Q: What does DFT-PBEsol give for Mg3ZnSi2O8 (R-3m)?
A: The shear modulus (Hill average) is 107.6 GPa, the Young's modulus (Hill average) is 270.7 GPa, the elastic constant C11 is 334.4 GPa, the elastic constant C12 is 121.5 GPa and the elastic constant C13 is 105.9 GPa.

Task: estimate the PBEsol+DMFT result for Hf<sub>2</sub>TiS<sub>2</sub>Se<sub>4</sub> (C2/m, monoclinic).
Answer: largest lasting moment of a d shell in the paramagnet 0.015 μB and largest instantaneous moment of a d shell 1.445 μB

Q: What does PET-OMat-S (machine-learned potential) give for ZnV<sub>2</sub>O<sub>6</sub> (C2, monoclinic) (-1.5% biaxial strain in the (100) plane)?
A: The volume is 14 Å³/atom.

Q: What does SOGGA give for In<sub>2</sub>Sc<sub>3</sub>P<sub>3</sub>N<sub>2</sub> (C2/m, monoclinic) (remark: doubtful: it includes the strain energy of another functional's geometry)?
A: The energy of formation is -0.8 eV/atom.